DFT results

## As2HgLi4 [R-3m, no. 166]
DFT-HSE06 results
computed direct band gap: 1.73 eV
computed E_gap with SO coupling: 0.94 eV
computed direct gap E_g,dir with spin-orbit coupling included: 1.65 eV

## Mg2Al2Se4S [P-3m1]
r2SCAN+SOC results
hole-band spin splitting: 0.00 meV
spin-splitting parameter α of the valence band: 0.00 eV Å
conduction band spin-splitting energy: 0.00 meV
spin-splitting strength α in the conduction band: 0.00 eV Å

## Ag2F6MgNi [Fm-3m, no. 225]
r2SCAN+U results
energy above the convex hull: 24 meV atom⁻¹
calculated density: 5.64 g/cc

## BeF6LuTl [P2_1/m, no. 11]
DFT-r2SCAN results
average partial charge on thallium by Bader partitioning: 0.90 e
average partial charge on lutetium by Bader partitioning: 2.40 e
average partial charge on beryllium by Bader partitioning: 1.78 e
average partial charge on fluorine by Bader partitioning: -0.85 e

## SrY2Se3 [P-3m1]
r2SCAN+rVV10 results
strontium 4d density of states at the Fermi energy per eV per strontium atom: 0.29
yttrium 4d density of states at the Fermi energy per eV per yttrium atom: 0.76
selenium 4p density of states at the Fermi energy per eV per selenium atom: 0.045

## vanadium dioxide [Pnma, no. 62]
r2SCAN+U results
magnetization: 0.26 T

## Li2Fe(AsO4)(CO3) [P21/m]
r2SCAN+U results
a-axis hole mass m_h,a: 11 m0

## Cs2KO14Si4U2 [P2/m, no. 10]
DFT-HSE06 results
computed direct band gap: 3.08 eV

## La2Co2PdP4 [P-4m2]
DFT-r2SCAN results
worst-axis resistivity scaling figure of merit ρ_0 × λ: 105 ×10⁻¹⁶ Ω m²

## InMnTe3Y [Cmcm, no. 63]
r2SCAN+rVV10 shifted to the HSE06 gap results
refractive index extrapolated to infinite wavelength: 3.12
optical permittivity ε_opt: 9.73
index of refraction at 589 nm: 3.92
double refraction at long wavelengths: 0.117
birefringence (λ = 589 nm): 0.327
direct absorption edge (α = 1 μm⁻¹): 1.70 eV

## Ba3N2 [P-3m1]
r2SCAN+rVV10 results
average interband ε₂ between 800 and 2500 nm: 10

## AuCeGe [P6_3/mmc, no. 194]
DFT-r2SCAN results
Ce 5d orbital occupancy per atom: 2.0
Ce 5d-band center vs. E_F (occupied states): -2.94 eV
Ce 4f orbital occupancy per atom: 1.2
Ce 4f-band center vs. E_F (occupied states): -0.51 eV
Au 5d orbital occupancy per atom: 9.5
Au 5d-band center vs. E_F (occupied states): -5.37 eV